Calculated properties

Compound; Symmetry; Functional; Remark; Result
intermetallic WMnRh₂; I4/mmm, no. 139; DFT (r2SCAN); -; "mean Bader basin volume V_Bader of W 14.4 Å^3; mean Bader basin volume V_Bader of Mn 10.3 Å^3; mean Bader basin volume V_Bader of Rh 15.8 Å^3"
H1 Rb1 Si1; P2₁/m, no. 11; r2SCAN + spin-orbit coupling; -; "spin splitting ΔEVB 0.00 meV; valence-band spin-splitting coefficient α 0.00 eV Å; conduction-electron spin splitting 0.00 meV; spin-splitting coefficient α for conduction electrons 0.00 eV Å"
Ba3Rh2IrO9; R-3m; DFT (r2SCAN); -; "average spin moment ms per Rh site including the moments it induces 0.32 μ_B; average spin moment ms per Ir site including the moments it induces 0.32 μ_B"
KGdTeSe; R3m; r2SCAN+rVV10; -; "shortest Gd–Se bond length 2.93 Å; shortest Gd–Te bond length 3.10 Å; shortest K–Se bond length 3.32 Å"
ZrSn2Se4; Pbam; r2SCAN+rVV10; -; "electron effective mass me* along the c direction 0.25 m_e; effective mass of electrons along the crystallographic a axis 3.9 m_e; electron mass parallel to the b-axis 9.5 m_e"
Cl1 O4 Ru1 Sr1; P1̄, no. 2; DFT (r2SCAN); -; "mean Bader basin volume V_Bader of Sr 17.3 Å^3; mean Bader basin volume V_Bader of Ru 12.4 Å^3; mean Bader basin volume V_Bader of Cl 33.0 Å^3; mean Bader basin volume V_Bader of O 17.1 Å^3"
Rb2YGaSi4O12; C2/c; DFT (r2SCAN); -; formation energy from the elements -2.96 eV atom⁻¹
Rh5Zn6; Immm; DFT (r2SCAN); -; "Rh 4d orbital occupancy per atom 8.8; mean energy of the filled rhodium 4d states measured from the Fermi level -1.96 eV; Zn 3d orbital occupancy per atom 10; mean energy of the filled zinc 3d states measured from the Fermi level -6.79 eV"
Y4Ru2CuZn; R-3m; DFT (r2SCAN); metallic, and in good metals electrons carry most of the heat; "Pugh's ductility index (B/G) 2.60; longitudinal wave speed cL 4.54 km s⁻¹; speed of sound (transverse waves) 2.29 km s⁻¹; mean sound speed 2.57 km s⁻¹; θD 280 K; κ_min 0.68 W m⁻¹ K⁻¹"
Mn3AlC; Pm-3m; DFT (r2SCAN); -; "mean Bader basin volume V_Bader of Mn 12.5 Å^3; mean Bader basin volume V_Bader of Al 14.3 Å^3; mean Bader basin volume V_Bader of C 10.2 Å^3"
Pb2CoPoO6; P-1; hybrid DFT (HSE06); -; "theoretical direct band gap 1.31 eV; theoretical SOC-corrected band gap 1.19 eV"
protactinium neptunium oxide (Pa₂NpO₆); P3̄m1, no. 164; r2SCAN+U; -; formation energy from the elements -3.93 eV atom⁻¹
La1 Rb1 S4 Si1; Pnma, no. 62; r2SCAN+rVV10; -; "first-order pressure coefficient of the electronic gap -39.9 meV/GPa; theoretical band gap volume deformation potential 1.05 eV; theoretical derivative of the smallest direct gap with respect to ln V 1.36 eV; inverse volume compressibility 26.3 GPa"
intermetallic SrCaMg₂In₄; R3̄m, no. 166; DFT (r2SCAN); -; "lightness in the CIE L*a*b* color space 84; CIE 1976 a* coordinate -2; CIELAB b* -1; chroma (C*ab) 3"
intermetallic Ag₇In₂Sn₂; C2/m, no. 12; DFT (r2SCAN); -; "4d-projected local density of states at the Fermi level per eV per silver atom 0.052; 5s-projected local density of states at the Fermi level per eV per indium atom 0.12; 5p-projected local density of states at the Fermi level per eV per indium atom 0.47; 5s-projected local density of states at the Fermi level per eV per tin atom 0.080; 5p-projected local density of states at the Fermi level per eV per tin atom 0.51"
Np(IO3)4; P42/n; r2SCAN+rVV10; -; mh* along c 21 m_e
intermetallic Y₂Ni₂Al; Cmmm, no. 65; DFT (r2SCAN); -; "real permittivity ε′ at 633 nm -6.2; Im(ε) at 633 nm 18"
intermetallic Ti₃WRh₂; P4/mmm, no. 123; DFT (r2SCAN); -; "plasma frequency 4.07 eV; RMS Fermi velocity 4.11 ×10⁵ m/s; ρ0 × λ 12.7 ×10⁻¹⁶ Ω m²; lowest Drude plasma frequency 3.09 eV; highest plasma frequency ωp in any direction 4.48 eV; ρλ product along the best axis 10.4 ×10⁻¹⁶ Ω m²"
Sc4Sb3P; Cmmm; DFT (r2SCAN); -; mean imaginary dielectric constant ε₂ due to interband transitions at wavelengths of 800 to 2500 nm 12
intermetallic TiVW₄; C2/m, no. 12; DFT (r2SCAN); -; "relative change in magnetic moment per unit volumetric strain, (dM/M)/(dV/V) 31.3; inverse volume compressibility 236 GPa"
lanthanum cobalt ruthenium silicide (La₂CoRuSi₂); P4̄m2, no. 115; DFT (r2SCAN); -; "5d-projected local density of states at the Fermi level per eV per lanthanum atom 0.56; 4f-projected local density of states at the Fermi level per eV per lanthanum atom 0.051; 3d-projected local density of states at the Fermi level per eV per cobalt atom 0.22; 4d-projected local density of states at the Fermi level per eV per ruthenium atom 0.26; 3p-projected local density of states at the Fermi level per eV per silicon atom 0.17"
CaCuGa; Imm2; DFT (r2SCAN); -; "ħω_p (intraband, unscreened) 4.13 eV; smallest eigenvalue of the unscreened plasma frequency tensor 3.05 eV; lowest-energy plasmon 12.64 eV; plasmonic quality factor −ε1/ε2 at 633 nm 0.36; solar absorptance αs (opaque) 38 %; fraction of daylight transmitted by a 10-nm-thick film 25 %"
delta′-dititanium nitride; -; DFT (r2SCAN); -; "abs(CQ) for N 0.071 MHz; highest N NQR frequency 0.053 MHz"
KMgI2Cl; P21/m; r2SCAN+rVV10; -; formation energy from the elements -1.65 eV atom⁻¹
B1 Cl2 Zr2; R3̄m, no. 166; r2SCAN+rVV10; -; formation energy from the elements -1.66 eV atom⁻¹
intermetallic HfTi₄Bi₄; I4/m, no. 87; DFT (r2SCAN); -; "electric field gradient Vzz at Hf -13.3 ×10²¹ V/m²; ηQ(Hf) 0.00; abs(CQ) for Hf 1080 MHz; highest Hf NQR frequency 231 MHz; electric field gradient Vzz at Ti -1.85 ×10²¹ V/m²; ηQ(Ti) 0.14"
As2 H2 Hg3 O8; C2/c, no. 15; r2SCAN+rVV10 shifted to the HSE06 gap; -; "direct absorption edge (α = 1 μm⁻¹) 3.76 eV; theoretical onset–gap separation (E_onset − E_gap) 0.28 eV; direct absorption edge (α = 10 μm⁻¹) 3.91 eV; optical absorption coefficient for vertical transitions at a wavelength of 589 nm 0.00 per μm; ideal solar cell efficiency for a 0.5 μm thick absorber with direct absorption only 0.4 %"
titanium gold indium nitride (Ti₄AuInN₂); P6̄m2, no. 187; DFT (r2SCAN); -; "ħω_p (intraband, unscreened) 3.25 eV; smallest eigenvalue of the unscreened plasma frequency tensor 2.45 eV; lowest-energy plasmon 14.30 eV; solar absorptance αs (opaque) 43 %; fraction of daylight transmitted by a 10-nm-thick film 23 %; width of the hyperbolic region 0.00 eV"
manganese germanide (Mn₁₂Ge₅); R32, no. 155; DFT (r2SCAN); metallic, and in good metals electrons carry most of the heat; "Pugh's ductility index (B/G) 1.76; longitudinal wave speed cL 4.31 km s⁻¹; speed of sound (transverse waves) 2.45 km s⁻¹; mean sound speed 2.73 km s⁻¹; θD 331 K; κ_min 0.85 W m⁻¹ K⁻¹"
intermetallic YScRu₂; Fm3̄m, no. 225; DFT (r2SCAN); -; "position of the reflectivity dip 420 nm; R_min at the reflectivity dip 35 %"
KGeWO5; C2/c; r2SCAN+U shifted to the HSE06 gap; -; "refractive index for 589 nm light polarised parallel to the c-axis 1.57; n(589 nm) for E ⊥ bc 2.11; refractive index nb at 589 nm 2.23"
intermetallic Nb₃Mo₂Ru; Cmmm, no. 65; DFT (r2SCAN); -; formation energy from the elements -0.23 eV atom⁻¹